Calculated properties

formula & space group & case & method & result & expt. \\
\hline
LaNi$_5$ (lanthanum pentanickel) & F$\bar{4}$3m, No. 216 & - & DFT (r2SCAN) & E$_f$ -0.04 eV atom⁻¹ & LaNi5 (P6/mmm): formation enthalpy = -157.8 kJ/mol (298 K, direct reaction calorimetry) \\
BaCaFeN2 & C2/m & - & DFT (r2SCAN) & maximum magnetic moment on an individual atom 2.49 Bohr magnetons; magnetization 0.00 T; lowest energy among non-FM spin configurations, referenced to FM -389 meV per magnetic atom & - \\
Li$_5$Sn & Cmcm, No. 63 & - & DFT (r2SCAN) & E$_f$ -0.32 eV atom⁻¹ & - \\
Ca2BN2(N3) & C2/m & - & DFT (r2SCAN) & Debye velocity v$_D$ 2.62 km/s; max. P-wave velocity V$_P$ over all directions 8.72 km/s; minimum acoustic velocity v$_{min}$ over all propagation directions 1.08 km/s; Z$_{ac}$ (polycrystalline) 12.5 MRayl; Cahill's glass limit of the phonon thermal conductivity at 300 K 0.86 W/m-K & - \\
OsGe$_4$P$_4$ & P1, No. 1 & compare: mixture & DFT-PBEsol & volume calculated with the PBEsol functional 17.98 Å³/atom; PBEsol formation enthalpy ΔH$_f$ at 0 K -0.210 eV atom⁻¹ & - \\
Li$_5$MnN$_4$ & Pmmn, No. 59 & - & DFT (r2SCAN) & theoretical density 2.47 g/cm^3; signed distance to the hull of all other phases (positive above) 16 meV per atom; E$_{coh}$ 3.62 eV atom⁻¹ & - \\
SrBr$_2$·2H$_2$O & C2/m, No. 12 & - & r²SCAN+rVV10 & E$_f$ -1.51 eV atom⁻¹ & SrBr2(H2O)2 (phase not stated): formation enthalpy = -1330 kJ/mol (single crystal) \\
Li4NiFe3O8 & Cm & - & DFT (r2SCAN) & maximum magnetic moment on an individual atom 3.53 Bohr magnetons; magnetization 0.00 T; lowest energy among non-FM spin configurations, referenced to FM -353 meV per magnetic atom & - \\